First-principles data

formula  symmetry  system  theory  remark  result
Co-Zn compound CoZn₃  I4/mmm, No. 139  -  DFT (PBEsol)  -  mean density of states in a window of roughly ±0.2 eV centred on EF 0.552 states/eV per atom; mean carrier speed at the Fermi energy 3.757 10⁵ m/s
Hf₃TaAl₂C₂ (hafnium tantalum aluminum carbide)  P3̄m1, No. 164  P3̄m1 ordering, 17% unlike pairs  DFT (r2SCAN)  -  mean density of states in a window of roughly ±0.4 eV centred on EF 0.292 states/eV per atom; ΔE relative to the P3m1 configuration 0.184 meV/atom
Na2InBiI6  R3  -  DFT (r2SCAN)  -  directional harmonic mean hole mass ⟨1/mh*⟩⁻¹ 0.465 m₀
RbBrF₂  R3̄m, No. 166  -  DFT (PBEsol)  -  static relative permittivity 5.3
Pb3Sn3S2Se4  P-3m1  -  DFT (PBEsol)  -  unit-cell edge length a 4.202 Å; length of lattice vector c 20.63 Å; density ρ 7.147 g cm⁻³; mean NN distance 2.958 Å
WMoS₃Se  -  nanosheet, -2% in-plane uniaxial strain perpendicular to the shortest lattice vector  mTASK  -  CBM effective mass 0.40 m₀
Zr₃TiS₈ (zirconium titanium sulfide)  R3̄m, No. 166  under an applied pressure of 1 GPa  HSE06+D3  -  calculated bandgap 1.22 eV
C₂F₆Zn  P2₁/c, No. 14  under an applied pressure of 2 GPa  HSE06+BSE  -  exciton binding energy (lowest direct state) 2.344 eV; first bright exciton energy EX 5.580 eV; BSE refractive index at 589 nm 1.590
SnBrI  Pnma  -  DFT (LDA)  doubtful  CBM effective mass 0.30 m₀
Ti-Mn-Rh compound TiMnRh₂  P4/mmm, No. 123  -  MVS  not the ground state  mean density of states in a window of roughly ±0.2 eV centred on EF 0.384 states/eV per atom; mean carrier speed at the Fermi energy 4.879 10⁵ m/s; spin polarization near the Fermi level -23.83 %; largest single-site spin moment (m_max) 3.843 Bohr magnetons
LiCaCl₃ (lithium calcium chloride)  Cmc2₁, No. 36  -  r²SCAN+D3(BJ)  -  calculated bandgap 6.10 eV
CdLa₅S₈ (cadmium lanthanum sulfide)  I4̄, No. 82  -  DFT (PBEsol)  -  E_form -2.00 eV per atom
WSnS₂Se₂  P3̄m1, No. 164  -  LDA+SOC  -  mean density of states in a window of roughly ±0.2 eV centred on EF 0.298 states/eV per atom
Cu-Au-In-Sn compound Cu₃AuIn₅Sn₃  Cm, No. 8  -  HSE03  -  mean density of states in a window of roughly ±0.4 eV centred on EF 0.302 states/eV per atom
Zr₂Si₂CGe₃  Cmm2, No. 35  -  DFT (PBEsol)  -  mean density of states in a window of roughly ±0.2 eV centred on EF 0.427 states/eV per atom
UPt₂P₂ (uranium platinum phosphide)  P4/nmm, No. 129  -  DFT (LDA)  -  E_form -0.59 eV per atom
CoPdFe₆Pt₂Ni₆  Cm, No. 8  -  DFT (r2SCAN)  -  magnetization M 1.58 μB per atom
Ir₈Ge (iridium germanide)  I4/mmm, No. 139  +1% (110) biaxial strain  DFT (r2SCAN)  -  V/N 14.5 Å^3/atom
Co-Ru-Ag-Cu compound Co₃RuAg₆Cu₆  Pm, No. 6  -  PBEsol+DMFT  -  maximum long-time d-shell magnetic moment in the paramagnetic phase 1.425 Bohr magnetons; maximum instantaneous local moment of a d shell 1.802 Bohr magnetons; quasiparticle mass renormalisation 3.433
NbWB2  P1  P1 order with 60% unlike pairs  DFT (r2SCAN)  -  mean density of states in a window of roughly ±0.4 eV centred on EF 0.333 states/eV per atom; ΔE relative to the Amm2 configuration -0.066 meV/atom
Cu₂SnSeTe₂  Cmc2₁, No. 36  -  DFT (r2SCAN)  -  V/N 26.9 Å^3/atom
Ti₆C₅O  C2/m, No. 12  -  SevenNet-0 (machine-learned potential)  without LO-TO splitting  top zone-centre optical mode 695 cm⁻¹
Sr-Cu compound Sr₅Cu  P4/mmm, No. 123  -  SevenNet-0 (machine-learned potential)  -  Hill shear modulus 4.86 GPa; E_VRH 13.10 GPa; elastic constant C11 30.30 GPa; elastic constant C12 3.25 GPa; elastic constant C13 10.30 GPa; elastic constant C33 20.48 GPa
Nb-Rh compound NbRh  Cmmm, No. 65  -  DFT (LDA)  -  mean density of states in a window of roughly ±0.2 eV centred on EF 0.928 states/eV per atom; mean carrier speed at the Fermi energy 3.882 10⁵ m/s
Na₃NbSe₂Te₂  Fmm2, No. 42  -  PET-OMat-S (machine-learned potential)  -  Hill shear modulus 6.29 GPa; E_VRH 16.76 GPa; Poisson's ratio νH in the Hill approximation 0.331; longitudinal sound speed in the polycrystalline material 2.504 km/s; transverse acoustic velocity vT in polycrystalline form 1.258 km/s; Debye temperature derived from elastic moduli 135.2 K
Ga₄NP₂Sb  Pm, No. 6  -  PET-MAD-S 1.6 (machine-learned potential)  -  V/N 19.7 Å^3/atom
RbCuAlF6  P312  -  DFT (PBEsol)  -  magnetization M 0.11 μB per atom
CaO₂ (calcium dioxide)  I4₁/amd, No. 141  -  DFT (LDA)  doubtful  mean density of states in a window of roughly ±0.2 eV centred on EF 0.284 states/eV per atom
TiPt₂S₂Se₄  P3m1, No. 156  under an applied pressure of 0.5 GPa  GFN1-xTB (tight binding)  doubtful: it relaxed to a cell whose proportions differ from the given one's by over 8%  V/N 17.8 Å^3/atom
InScBi  P4/nmm  -  DFT (PBEsol)  -  mean density of states in a window of roughly ±0.2 eV centred on EF 0.894 states/eV per atom
Cu₂ZnSiS₃Te  Cc, No. 9  -  PET-OMat-S (machine-learned potential)  -  transverse acoustic velocity vT in polycrystalline form 2.463 km/s; Debye temperature derived from elastic moduli 300.1 K
Co₂WSi₃ (cobalt tungsten silicide)  P4̄m2, No. 115  -  PET-OMat-S (machine-learned potential)  -  Hill shear modulus 83.83 GPa; E_VRH 220.5 GPa; elastic constant C11 318.3 GPa; elastic constant C12 118.7 GPa; elastic constant C13 150.9 GPa; elastic constant C33 313.1 GPa